Calculated properties

We ran HSE06 on the Cl_O defect in a-In-Zn-O (In/Zn = 1/5) (Fermi level at the conduction-band minimum, relative to ½Cl₂ and ½O₂) (remark: a learned potential made the glass; not checked against measurements; some sites trap no further electrons) and found that its standard deviation over sites of the formation energy (charge +1) is 0.33 eV.
We ran r2SCAN+rVV10//rev-vdW-DF2 on the reaction Ru(PhEt)(chd)* → Ru(cyclo[CH2CHCHCHCHCH])(PhEt)* + H* on Ru(10-15) precovered with 11.8 H per nm² (1.69 nm² cell, PhEt: ethylbenzene, chd: 1,3-cyclohexadiene) (remark: the same calculation in rev-vdW-DF2 missed its lab check on clean surfaces' barriers; the barrier may be too low, as DFT didn't follow the whole path) and found that its energy of the transition state less that on the clean surface, both relative to the gas is 1.83 eV.
When gaseous CuCl(NMe3) (name: chloro(trimethylamine)copper) is calculated with ωB97M-V//ωB97X-D3(BJ) (remark: not checked against measurements; the ion is at best metastable; a dipole-bound anion wouldn't show in this basis), the adiabatic electron affinity (the anion is in loosely held pieces) is -0.34 eV.
When an O atom (bonded to 2 Si at 1.62 to 1.64 Å with an angle of 131°; 4.7 Å from the defect's centre; 0.9 Å into the amorphous SiO2 from the Si0.75Ge0.25/SiO2 interface at the channel's upper face) at a Si vacancy with added 4 H (charge 0; 3.0 Å into the Si0.75Ge0.25 from the Si0.75Ge0.25/SiO2 interface at the channel's upper face) in a stack of HfO₂/SiO₂/Si₀.₇₅Ge₀.₂₅(001) (channel strained to Si) is calculated with PBEsol ΔSCF on HSE06 geometries (remark: atoms' shifts narrowly missed their lab check; one small model of the interface; the alloy is an ordered stand-in), the core-level O 1s binding-energy shift (relative to the mean line inside the amorphous SiO2 on the channel's upper face without the defect) is -0.57 eV, the initial-state part of the O 1s shift (relative to the mean line inside the amorphous SiO2 on the channel's upper face without the defect) is -0.11 eV and the final-state (screening) part of the O 1s shift (relative to the mean line inside the amorphous SiO2 on the channel's upper face without the defect) is -0.46 eV.
We ran r2SCAN+rVV10 on the band of the Si-O stretch of O bonded to Hf and Si (mixed with the Hf-O stretch of O bonded to Hf and Si; one mode per cell) at the reacting site after the step O-Hf(C5H5)(NMe2)2* → O-HfH(C5H5)(NMe2)* + MeN=CH2 (earlier: HfCp(NMe2)3 binds at O-H and loses NMe2 as HNMe2) on hydroxylated α-cristobalite SiO₂(101) (single silanols, 4.9 OH/nm²) (A_cell = 1.6 nm²) (remark: such values missed their lab check in r2SCAN+rVV10; the product may have lower forms) and found that its harmonic wavenumber is 1050 cm-1 and its harmonic wavenumber with D in place of H is 1046 cm-1.
We ran r2SCAN on interstitial hydrogen in amorphous indium tin zinc oxide (In:Sn:Zn = 1:1:1) (structure 6, 150 atoms per cell) (remark: a learned potential made the glass; the activation energy is too high, to judge by measurements on In-Ga-Zn oxides) and found that its long-range migration barrier from the deepest site (charge +1) is 1.36 eV.
When an O atom (bonded to 4 In; 3.42 Å from the defect) at interstitial H (charge -1; as H on metal; nearest metals In at 1.9 Å, In at 2.0 Å, Zn at 2.5 Å, In at 3.0 Å and In at 3.6 Å) in a-InGaZnO (In:Ga:Zn = 10:1:1) is calculated with HSE06 on r2SCAN geometries (remark: such values missed their lab check; a learned potential made the glass; usually not the lowest form at this charge; the sign means little, as η is near 1), the quadrupole coupling C_Q of ¹⁷O is 2.77 MHz.
When atomic B on the Ir(100) surface (1.7 B atoms/nm², most stable site) is calculated with BEEF-vdW on rescaled rev-vdW-DF2 geometries (remark: the same calculation in rev-vdW-DF2 missed its lab check on pure metals; the real surface reconstructs, unlike this one), the adsorption energy (B taken from gaseous BH3 minus 3/2 H2, negative if exothermic) is -2.22 eV.
We ran r2SCAN on an O atom (bonded to 2 Ga and 2 Zn; 2.80 Å from the defect) at interstitial H (charge -1; as H on metal; nearest metals Ga at 1.6 Å, Zn at 2.2 Å, Zn at 2.8 Å, Ga at 2.9 Å and Ga at 3.0 Å) in amorphous gallium-zinc oxide (5:1 Ga:Zn) (remark: such values missed their lab check; a learned potential made the glass; usually not the lowest form at this charge; the sign means little, as η is near 1) and found that its quadrupole coupling C_Q of ¹⁷O is 3.11 MHz and its field-gradient asymmetry η is 0.96.
We ran RPBE on r2SCAN geometries on vacancy-mediated migration of Nb in AuAl₂ (Fm3̄m, #225) (Al-site substitutional–vacancy pair, vacancy also on the Al site) (remark: the same calculation in r2SCAN missed its lab check) and found that its activation energy of diffusion at a fixed vacancy concentration is 0.88 eV.
We ran LAK on r2SCAN geometries on an In atom (bonded to 6 O; 3.73 Å from the defect) at an O vacancy holding two H (charge 0; as two H on metals; the missing O was bonded to 3 In; nearest metals In at 2.2 Å, In at 2.3 Å, In at 2.4 Å, In at 3.2 Å and In at 3.2 Å) in In₂O₃ with an amorphous structure (remark: such values missed their lab check, which had only other elements; a learned potential made the glass) and found that its quadrupole coupling C_Q of ¹¹⁵In is -104 MHz.
We ran harmonic transition-state theory on r2SCAN+rVV10//rev-vdW-DF2 on the reaction CH3CH(CH3)OH* → CH3CH(CH3)O* + H* on Rh(111) precovered with 1.9 (EtCp) per nm² (1.57 nm² cell) (remark: the same calculation in rev-vdW-DF2 missed its lab check on clean surfaces' barriers; the slab's lower magnetic state isn't used; may be too fast, as any rise to the separated fragments isn't counted) and found that its log10 of the forward rate constant in s⁻¹ (200 °C) is 7.5, its log10 of the forward rate constant in s⁻¹ (300 °C) is 8.4 and its log10 of the forward rate constant in s⁻¹ (400 °C) is 9.0.
We ran r2SCAN on a Hᵢ-Ca_Y pair in C-type Y₂O₃ (defect charge 0, at the Y position coordinated by 6 oxygen atoms at 2.28 Å) and found that its Bader charge of O (one atom 1.4 Å from the defect's centre) is -1.43 e, its Bader charge of O (one atom 2.2 Å from the defect's centre) is -1.46 e, its Bader charge of O (one atom 2.3 Å from the defect's centre) is -1.46 e, its Bader charge of Y (one atom 2.9 Å from the defect's centre) is 2.20 e, its Bader charge of O (mean over 2 atoms 2.9 Å from the defect's centre) is -1.46 e and its Bader charge of O (one atom 3.0 Å from the defect's centre) is -1.47 e.
We ran PBEsol ΔSCF on HSE06 geometries on a Ge atom (bonded to 3 Si at 2.36 to 2.37 Å and 1 Ge at 2.43 Å; 4.5 Å from the defect's centre; 7.7 Å into the Si0.75Ge0.25 from the other interface) at interstitial H (charge -1; 8.9 Å into the Si0.75Ge0.25 from the interface) in a stack of SiO₂ on Si₀.₇₅Ge₀.₂₅(001) pseudomorphic to Si (remark: atoms' shifts narrowly missed their lab check; one small model of the interface; the alloy is an ordered stand-in) and found that its core-level Ge 2p binding-energy shift (relative to the same atom without the defect) is -0.23 eV, its initial-state part of the Ge 2p shift (relative to the same atom without the defect) is -0.22 eV and its final-state (screening) part of the Ge 2p shift (relative to the same atom without the defect) is -0.01 eV.
When As on O's site in monoclinic ZrO2 (P21/c) (on the O site with 3 Zr neighbours at a mean 2.09 Å, net spin 0 μB at charge +7 and 1 μB at charge +6) is calculated with r2SCAN (remark: it has rearranged away from the named sites; one charge is never the lowest (negative U); an unsure charge correction; the host also self-traps holes; such energies were too low in their lab check), the vertical photoionization energy (hole release from charge +7) is 3.40 eV.
We ran DD-r2SCAN on Li on Ga's site next to Si on Ga's site in wurtzite GaN (P63mc) (in its lowest form at each charge) (remark: not checked against measurements) and found that its relaxation volume (charge -1, Fermi level at the valence band top) is -4.4 Å³, its relaxation volume (charge -1, Fermi level at the conduction band bottom) is -10.4 Å³, its slope of the formation energy with tensile biaxial strain in the (001) plane (charge -1, Fermi level at the valence band top) is 115 meV/%, its slope of the formation energy with tensile strain under uniaxial stress along [100] (charge -1, Fermi level at the valence band top, minimum over orientations) is 38 meV/% and its slope of the formation energy with tensile strain under uniaxial stress along [100] (charge -1, Fermi level at the valence band top, maximum over orientations) is 39 meV/%.